First-principles data

rhombohedral MnAl3Sb3Se [R3m], anion: Sb by DFT-HSE06 => ΔE_rxn for hydrolytic decomposition yielding SbH3 -1.46 eV per H₂O